Simulation summary

cubic strontium manganese aluminum oxide Sr2MnAlO6 [Fm-3m]
functional: DFT-r2SCAN
mean spins with what they induce (Mn): 3.9 μB

monoclinic lithium nickel oxide (LiNiO2) [P2_1/c]
functional: r²SCAN+U
mean spins with what they induce (Ni): 1 μB

tetragonal lithium iron nitride Li6FeN4 [P4_2/nmc]
functional: DFT-r2SCAN
mean spins with what they induce (Fe): 2 μB

CaZnCo2F8 [Cmmm]
functional: r²SCAN+U
mean spins with what they induce (Co): 3 μB

NiWO4 [P21/c]
functional: r²SCAN+U
mean spins with what they induce (Ni): 2 μB

monoclinic calcium hafnium tungsten oxide Ca2HfWO6 [P2_1/c]
functional: r²SCAN+U
mean spins with what they induce (W): 2 μB

monoclinic YCoZn intermetallic [C2/m]
functional: DFT-r2SCAN
mean spins with what they induce (Co): 0.91 μB

double perovskite Sr2MnMoO6 [P2_1/c]
functional: r²SCAN+U
mean spins with what they induce (Mn): 5 μB

monoclinic Sc8CoCu2 intermetallic [C2/m]
functional: DFT-r2SCAN
mean spins with what they induce (Co): 0.79 μB

tetragonal calcium ruthenium oxide CaRuO4 [I4_1/amd]
functional: DFT-r2SCAN
mean spins with what they induce (Ru): 1.89 μB

cubic barium cerium iron oxide Ba2CeFeO6 [Fm-3m]
functional: DFT-r2SCAN
mean spins with what they induce (Fe): 3.98 μB

triclinic K2CuCr2O8·2H2O [P-1]
functional: r²SCAN+U
mean spins with what they induce (Cu): 1 μB

C30H30Gd2N2O16 [P-1]
functional: r²SCAN+rVV10
mean spins with what they induce (Gd): 7 μB

tetragonal ScV2 intermetallic [I4/mmm]
functional: DFT-r2SCAN
remark: With all its spins parallel, the crystal lies 34 meV per spin above this order in r2SCAN, which is far less than in the model. So its spins don't follow the model, and none of these values can be relied on
mean spins with what they induce (V): 1.71 μB

monoclinic sodium thallium manganese oxide Na2Tl2MnO6 [C2/m]
functional: DFT-r2SCAN
mean spins with what they induce (Mn): 2.96 μB

RuSbO4 [P2/c]
functional: DFT-r2SCAN
mean spins with what they induce (Ru): 1 μB

cubic V2Si2O7 [Fd-3m]
functional: r²SCAN+U
mean spins with what they induce (V): 2 μB

CdNiSnO4 [Imma]
functional: r²SCAN+U
mean spins with what they induce (Ni): 2 μB

tetragonal barium strontium molybdenum oxide BaSrMo2O6 [I4/mmm]
functional: DFT-r2SCAN
mean spins with what they induce (Mo): 1.47 μB

ScVSb [Pnma]
functional: DFT-r2SCAN
remark: With all its spins parallel, the crystal lies 143 meV per spin above this order in r2SCAN, which is far less than in the model. So its spins don't follow the model, and none of these values can be relied on
mean spins with what they induce (V): 2.14 μB

Cs6ZnFeO5 [Cm]
functional: r²SCAN+U+rVV10
mean spins with what they induce (Fe): 4 μB

orthorhombic iron titanium fluoride FeTiF6 [Immm]
functional: r²SCAN+U
mean spins with what they induce (Fe): 4 μB

tetragonal barium indium molybdenum oxide Ba2InMoO6 [I4/mmm]
functional: r²SCAN+U
mean spins with what they induce (Mo): 1 μB

trigonal Gd2CBr2 [P-3m1]
functional: r²SCAN+rVV10
mean spins with what they induce (Gd): 7 μB